Simulation summary

AlIn2FeO6 (#146) by HSE06 => largest sphere-integrated Fe moment magnitude 4.02 Bohr magnetons, largest sphere-integrated O moment magnitude 0.12 Bohr magnetons